Crystal	Space group	System	Functional	Remark	Result
strontium silver bismuth antimonide Sr₂Ag₄BiSb₃	C222, No. 21	Si-for-Sb substitution (4-fold site), site fraction 1/9	GGA-PBEsol	-	density of states within about 0.4 eV of the Fermi energy 0.261 states/eV per atom
La₂Ni₂Au intermetallic	Cmmm, No. 65	Ba-for-La substitution, x_Ba = 12.5%	HSE	-	density of states within about 0.4 eV of the Fermi energy 0.551 states/eV per atom
Mg₆STe₅	C2/m, No. 12	-	N12	-	G_Hill 35.17 GPa; polycrystalline Young's modulus (Hill) 85.82 GPa; largest normal-mode wavenumber at the simulation cell's Brillouin-zone center 292.7 cm-1; Poisson's ratio from the Hill-averaged bulk and shear moduli 0.220; longitudinal sound velocity vl (polycrystalline) 4.557 km s⁻¹; transverse wave speed cT in a polycrystalline solid 2.730 km s⁻¹
BaPt2Al2	I4/mmm	-	SevenNet-l3i5 (machine-learned potential)	-	G_Hill 22.02 GPa; polycrystalline Young's modulus (Hill) 58.58 GPa; single-crystal elastic constant C11 80.30 GPa; single-crystal elastic constant C12 46.68 GPa; single-crystal elastic constant C13 46.62 GPa; single-crystal elastic constant C33 76.68 GPa
potassium copper niobium sulfide K₂CuNbS₄	Fddd, No. 70	-	HISS	-	calculated largest energy gap near the Fermi level 3.385 eV; calculated gap between the highest occupied and lowest unoccupied levels 3.385 eV
EuCdSn	P63mc	(10-10) surface, 16.9 Å film	r²SCAN	doubtful	density of states within about 0.2 eV of the Fermi energy 1.929 states/eV per atom
Bi6TeO12	R-3	-	MACE-MPA-0 (machine-learned potential)	-	G_Hill 26.19 GPa; polycrystalline Young's modulus (Hill) 71.34 GPa; single-crystal elastic constant C11 107.0 GPa; single-crystal elastic constant C12 62.74 GPa; single-crystal elastic constant C13 67.67 GPa; single-crystal elastic constant C33 194.2 GPa
BaScAu intermetallic	P4/nmm, No. 129	(101)-oriented surface, 12.1 Å slab	BEEF-vdW	-	density of states within about 0.2 eV of the Fermi energy 1.477 states/eV per atom
Cu₆Zn₅Al intermetallic	Cmmm, No. 65	(010)-oriented surface, 18.9 Å slab	r²SCAN+rVV10	-	calculated band gap Eg 0.0 eV
WPd₆Zn intermetallic	P4/mmm, No. 123	neutral Pd antisite on the W site, 32-atom host supercell, chemical potentials taken from the elemental phases	GGA-PBEsol	-	ΔEf 0.2 eV
Ba₄La₄SbAs₃	Amm2, No. 38	-	GGA-PBEsol	doubtful: it relaxed to a cell whose proportions differ from the given one's by over 8%	volume 33 Å3/atom
Ti2TaMo2	R-3m	-	GGA-PBEsol	-	E_form -0.1 eV per atom
Y4CSn2	I4/mmm	(100) surface, 4.7 Å film	r²SCAN	-	VBM depth below vacuum 3.1 eV
CuFeSe2	P-42m	-	GGA-PBEsol	-	density of states within about 0.4 eV of the Fermi energy 0.413 states/eV per atom; largest local magnetic moment (spin contribution) 2.855 μ_B
hafnium zirconium titanium nitride Hf₂Zr₂TiN₅	I4mm, No. 107	-	PET-OMat-S (machine-learned potential)	-	bulk modulus K 246 GPa
AgZn₂Ga intermetallic	R3m, No. 160	(112̄0)-oriented surface, 5.8 Å slab	r²SCAN	-	density of states within about 0.2 eV of the Fermi energy 0.255 states/eV per atom
FeCo2NiB4	Pm	Ru substituting for Fe, 1 in 4	r²SCAN	-	lattice parameter a 3.920 Å; b-axis length 3.067 Å; length of lattice vector c 5.176 Å; avg. dopant–NN distance (7 neighbors) 2.163 Å; relative change in volume per atom 1.926 %
tantalum chromium aluminum carbide TaCrAlC	-	(101̄0)-cut slab, film thickness ~8 Å, plane indexed on the ordered lattice, Si replacing the outermost Al atoms	GGA-PBEsol	doubtful	WF 4.3 eV
strontium manganese iron oxide Sr₂MnFeO₆	P4/mmm, No. 123	neutral Mn antisite on the Fe site, supercell of 40 atoms	DFT-LDA	-	density of states within about 0.4 eV of the Fermi energy 0.498 states/eV per atom; spin polarization P close to the Fermi level 47.76 %; total magnetization of the cell 24.74 μ_B; largest local magnetic moment (spin contribution) 2.631 μ_B
zirconium tungsten nitride ZrWN₂	P6̄m2, No. 187	-	SG4	-	density of states within about 0.4 eV of the Fermi energy 0.385 states/eV per atom
CdHgZn₆TeSe₇	Cm, No. 8	-	HSEsol	doubtful: it includes the strain energy of another functional's geometry	formation energy referenced to the Cm phases of CdHgZn₆Te₈ and CdHgZn₆Se₈ 10.68 meV atom⁻¹
zirconium tin sulfide ZrSn₂S₆	P3̄1m, No. 162	N-for-S substitution, site fraction 1/18	MACE-MPA-0+D3(BJ) (machine-learned potential)	-	ΔE_sub 2.2 eV
Y₃RhPd₂In₂Sn(010) surface	Amm2, No. 38	6.6 Å slab	HSE	-	calculated band gap Eg 0.0 eV
potassium magnesium silver selenide KMgAgSe₂	Cmme, No. 67	-	DD-PBE0	-	calculated largest energy gap near the Fermi level 3.085 eV; calculated gap between the highest occupied and lowest unoccupied levels 3.085 eV
MgLaCuZn	F-43m	(110) surface, 9.7 Å film	vdW-DF	-	WF 2.3 eV
scandium copper silver oxide Sc₂CuAgO₄	P2/m, No. 10	-	GGA-PBEsol	-	formation energy referenced to the R3̄m phases of ScCuO₂ and ScAgO₂ 16.05 meV atom⁻¹
Hf4InSn	P4/mcc	Zr substituting for Hf, 1 in 16	r²SCAN	-	lattice parameter a 6.931 Å; length of lattice vector c 5.554 Å; avg. dopant–NN distance (5 neighbors) 2.968 Å; relative change in volume per atom 0.250 %
Sr₂Sb₂Te(101) surface	I4/mmm, No. 139	8.3 Å slab	SevenNet-l3i5 (machine-learned potential)	-	surface energy per unit area 0.2 J m-2
In₃AsSb₂	C2/m, No. 12	-	r²SCAN	-	lattice parameter a 6.090 Å; b-axis length 5.977 Å; length of lattice vector c 17.94 Å
Ag₅Al₄ intermetallic	I4/mmm, No. 139	-	EAM (force field)	-	lowest q = 0 optical phonon frequency ν_opt (minus sign if imaginary) 88.25 cm-1
Sr₄Cu₂Al₃ intermetallic	C2/m, No. 12	-	GGA-PBEsol	-	lowest q = 0 optical phonon frequency ν_opt (minus sign if imaginary) 58.44 cm-1
Ga₇N₂P₃As₂	P1, No. 1	neutral vacancy on the Ga sublattice (site 6 of 7), 28-atom host supercell, chemical potentials taken from the elemental phases	r²SCAN+D3(BJ)	-	ΔEf 4.3 eV